Calculations on the reaction Rh(CH2CHCHCH2)(Cp)* → Rh(CH2CHCHCH)(Cp)* + H* on Rh(111) with harmonic transition-state theory on r2SCAN+rVV10//rev-vdW-DF2 (remark: the same calculation in rev-vdW-DF2 missed its lab check on barriers; DFT didn't follow the whole path; the slab's lower magnetic state isn't used) yield a log10(kf/s⁻¹) at 200 °C of 8.3, a log10(kf/s⁻¹) at 300 °C of 9.0, a log10(kf/s⁻¹) at 400 °C of 9.6, a base-10 logarithm of the per-site reverse rate constant in s⁻¹ at 300 °C and unit coverages of 2.2 and a log10 of the reaction probability per gas-surface collision at 300 °C of 0.0.

With hybrid DFT (HSE06), we obtain for an N vacancy near the interface of SiO2 on Si3N4 (distance to interface 2 = 6.2 Å, in a-Si3N4, Si coordination number 3) (remark: one site in one model; a nearby site is lower; a lower state of another sort isn't counted; this method missed its lab check) an effective correlation energy U for defect charge q = +1 of 1.23 eV and an effective correlation energy U for defect charge q = 0 of 0.97 eV.

With PBEsol ΔSCF on r2SCAN+rVV10 geometries, we obtain for a surface Al atom (bonded to 6 Ni and 3 Al, and to Cl of the adsorbate; 0.1 Å above the adsorbate-free surface's top heavy atom; one of 4 alike) beside intact adsorbed ZrCl4 on bare NiAl(110) (coverage 1.08 per nm²) (remark: its lab check passed, but had no case like this) a binding energy offset of the aluminum 2p3/2 photoemission peak from the substrate's own peak of 0.36 eV.

Calculations on the gas-phase ion-pair formation e⁻ + InH3(SMe2) → InH2(SMe2)⁺ + H⁻ + e⁻ with PBE0-D3(BJ)//ωB97X-D3(BJ) (remark: not checked against measurements) yield a thermochemical threshold Eth(0 K) of 7.97 eV.

Calculations on the second intermediate in the aqueous cleavage of the Si-Si bond of Si(SiH3)(OH)2-SiH3 (a cluster model of silicon) by F⁻ with NH4⁺ (3 further explicit waters, etchant at 1 mol/L, its parts already together, associative path; at this point: with the bond broken and a new group on the center) with B3LYP-D4/C-PCM yield a Si–Si distance to the leaving group of 4.131 Å, an interatomic distance between Si and F in the new bond of 1.632 Å and a new bond–leaving group bond angle of 128 deg.

Calculations on gaseous tBuCOOH (name: pivalic acid) with CCSD(T)//ωB97X-D3(BJ) yield an IE_v of 10.42 eV and an ionization energy (adiabatic) of 10.01 eV.

With LAK on r2SCAN geometries, we obtain for an O atom (bonded to 1 In, 1 Ga and 1 Zn; 3.04 Å from the defect) at an O vacancy holding one H (charge -1; as H on metal; the missing O was bonded to 2 In, 1 Ga and 1 Zn; nearest metals In at 1.6 Å, In at 2.0 Å, Zn at 2.2 Å, Ga at 3.3 Å and Ga at 3.4 Å) in amorphous InGaZnO4 (remark: such values missed their lab check; a learned potential made the glass; metals trap two of the electrons, and in HSE06 such forms are almost never as stable as charge +1) a ¹⁷O quadrupolar coupling constant C_Q of 3.82 MHz.

Calculations on the breakdown of surface-bound AlH(CH3)2 to adsorbed AlH(CH3) and CH3 fragments on Al-terminated θ-CuAl2(001) already covered by 2.2 × 10¹⁴ acac ligands/cm² (1.83 nm² cell, acac: acetylacetonate) with harmonic transition-state theory on RPBE//rev-vdW-DF2 (remark: the surface itself rearranges; the layer rearranges into a lower form than its reference; the layer has a lower arrangement that the search missed; counts from the reactant's rearranged layer) yield a log10(kf/s⁻¹) at 200 °C of 9.3, a log10(kf/s⁻¹) at 300 °C of 10.1 and a log10(kf/s⁻¹) at 400 °C of 10.6.